DFT results

gaseous SnMe3(SiCl3), name: trimethyl(trichlorosilyl)tin; ωB97M-V//ωB97X-D3(BJ) (remark: not checked against measurements); ionisation energy (vertical) 9.41 eV; ionization energy (adiabatic) 8.62 eV; electron affinity E(optimized neutral) − E(optimized anion) 0.53 eV; vertical electron detachment energy of the anion 1.91 eV
gaseous ZnF(OH), name: fluoro(hydroxo)zinc; ωB97M-V//ωB97X-D3(BJ) (remark: not checked against measurements); ionisation energy (vertical) 11.65 eV; ionization energy (adiabatic) 11.36 eV; vertical first electron affinity 0.00 eV; electron affinity E(optimized neutral) − E(optimized anion) 0.52 eV; vertical electron detachment energy of the anion 1.88 eV
gaseous HfF4(C2H4), name: (ethylene)tetrafluorohafnium; B2GP-PLYP-D3(BJ)//ωB97X-D3(BJ) (remark: not checked against measurements); ionisation energy (vertical) 11.76 eV; AIE (cation is a loosely bound fragment complex) 10.24 eV; electron affinity E(optimized neutral) − E(optimized anion) 1.16 eV; vertical electron detachment energy of the anion 2.66 eV
gaseous SiH3(NEt2), name: (diethylamino)silane; CCSD(T)//ωB97X-D3(BJ) (remark: not checked against measurements); ionisation energy (vertical) 8.40 eV; ionization energy (adiabatic) 7.91 eV
gaseous ZrCpH3, name: (cyclopentadienyl)trihydridozirconium; B2GP-PLYP-D3(BJ)//ωB97X-D3(BJ) (remark: not checked against measurements); ionisation energy (vertical) 9.74 eV; AIE (cation rearranges) 7.21 eV; vertical first electron affinity 0.21 eV; electron affinity E(optimized neutral) − E(optimized anion) 0.57 eV; vertical electron detachment energy of the anion 0.82 eV
gaseous ReBr2, name: rhenium dibromide; ωB97M-V//ωB97X-D3(BJ) (remark: not checked against measurements); ionisation energy (vertical) 9.19 eV; ionization energy (adiabatic) 8.73 eV; vertical first electron affinity 2.47 eV; electron affinity E(optimized neutral) − E(optimized anion) 2.49 eV; vertical electron detachment energy of the anion 2.51 eV
gaseous GeH2(CO), name: carbonyldihydridogermanium; CCSD(T)//ωB97X-D3(BJ) (remark: not checked against measurements); ionisation energy (vertical) 9.06 eV; ionization energy (adiabatic) 8.52 eV; electron affinity E(optimized neutral) − E(optimized anion) 0.56 eV; vertical electron detachment energy of the anion 1.18 eV
gaseous BCl2(NEtMe), name: dichloro(ethylmethylamino)borane; B2GP-PLYP-D3(BJ)//ωB97X-D3(BJ); ionisation energy (vertical) 9.46 eV